| compound | symmetry | system | functional | electron affinity [eV] |
|---|---|---|---|---|
| (100) PbMgSe2 surface | C2/m | 16.2 Å film | WC | 3.5 |